DFT results

compound & case & theory & interatomic distance between bonded Te and C atoms [Å] \\
\hline
gaseous diisopropyltellurium (Te(iPr)2) & Te atom (bonded to 2 C), isolated molecule & r²SCAN+rVV10 & 2.18 \\